First-principles data

SevenNet-l3i5 (machine-learned potential) run on PdTl2FBr3 (space group No. 38), S substitutional on Br (site 1 of 2), sublattice concentration 1/12 (remark: doubtful: it includes the strain energy of another functional's geometry) finished: substitution energy = 1.19 eV
PBEsol run on CuNiLi2O4 (space group No. 10), Co substitutional on Ni, sublattice concentration 1/4 (remark: doubtful) finished: substitution energy = -0.54 eV